Simulation summary

Formula, Space group, Functional, Plasma energy ħω_p [eV], Root mean square (RMS) electron velocity on the Fermi surface [×10⁵ m/s], ρ0 × λ [×10⁻¹⁶ Ω m²], Minimum plasma frequency [eV], Largest principal plasma frequency [eV], Electrical resistivity times electron mean free path (ρ·λ) for transport along the best axis [×10⁻¹⁶ Ω m²]
La2Pt, "C2/m, No. 12", r2SCAN, 2.84, 3.32, 21.8, 2.31, 3.28, 17.4
MgAg3, P63/mmc, r2SCAN, 7.76, 12.5, 10.7, 7.34, 8.54, 9.11
SrAuSn2, "P21/m, No. 11", r2SCAN, 4.05, 7.57, 23.9, 2.27, 4.94, 17.0
YInSn2, I4/mmm, r2SCAN, 5.58, 8.99, 15.2, 4.90, 5.89, 14.4
FeAgZn2, P4/mmm, r2SCAN, 5.41, 6.36, 11.3, 4.71, 5.72, 10.7
La4BiSbS2, "P2/m, No. 10", r2SCAN+rVV10, 3.19, 4.93, 25.0, 3.06, 3.28, 23.2
Ce2Al3Ge4, "Cmce, No. 64", r2SCAN, 2.81, 4.02, 30.0, 1.64, 4.13, 17.8
Y2Rh5P2, P4/mmm, r2SCAN, 3.41, 4.56, 20.9, 3.37, 3.48, 20.4